Simulation summary

| Compound | Space group | Theory | Energy of mixing from FeTe2 and FeS2 in the Pa-3 structure [meV/atom] |
|---|---|---|---|
| Fe4TeS7 | R3 | PBE | 74.72 |